Simulation summary

When a freestanding (100)-oriented ZrO<sub>2</sub> thin film 6 cation layers thick, cut from the ferroelectric orthorhombic Pca2_1 phase (clean slab with relaxed in-plane lattice vectors, areas from the initial (as-cut) cell, polar axis along [001]) is calculated with one-shot HSE06 on r2SCAN+rVV10 orbitals and geometries (remark: not checked against measurements; the film left that phase as it relaxed, and what it became depends on the search), the surface excess energy per unit area relative to the parent crystal, averaged over both sides is 0.970 J/m^2 and the energy above the bulk monoclinic (P21/c) polymorph is 322.0 meV per cation.
We ran one-shot HSE06 on r2SCAN+rVV10 orbitals and geometries on a free-standing (101) film of 16 cation layers cut from polar orthorhombic (Pca21) HfO2 (polar axis c, bare, faces named by its polarization as cut) (remark: not checked against measurements; the film left that phase as it relaxed, and what it became depends on the search; the phase may yet survive in DFT; a lower form may have been missed) and found that its surface excess energy per unit area relative to the parent crystal, averaged over both sides is 1.971 J/m^2 and its energy above the bulk monoclinic (P21/c) polymorph is 351.7 meV per cation.
We ran one-shot HSE06 on r2SCAN+rVV10 orbitals and geometries on a slab model of the tetragonal Hf<sub>0.5</sub>Zr<sub>0.5</sub>O<sub>2</sub> (112) surface (P42/nmc, free-standing, 4 cation layers) (indexing cell: 3.6 × 3.6 × 5.2 Å, cation order: alternating Hf/Zr planes, adsorbates: none) (remark: not checked against measurements; the film left that phase as it relaxed, and what it became depends on the search) and found that its surface excess energy per unit area relative to the parent crystal, averaged over both sides is 1.325 J/m^2 and its energy above the bulk monoclinic (P21/c) polymorph is 884.3 meV per cation.